Simulation summary

According to DFT (r2SCAN), NiMn2Pt2CoFe2 (C2/m, no. 12) (remark: doubtful: it includes the strain energy of another functional's geometry) has a ΔH_mix relative to Fe2CoPt2Ni3 (C2/m) and Fe2CoPt2Mn3 (C2/m) of -12.91 meV per atom.